Computed values

## W-doped Σ5 (001) twist grain boundary of bcc Mo, 1.01 solute atoms per nm²
r²SCAN results
remark: this method missed its lab check; the solute's site lies off the boundary plane
minimum segregation energy over all sites, relative to the most stable bulk Mo site (negative if bound): 0.03 eV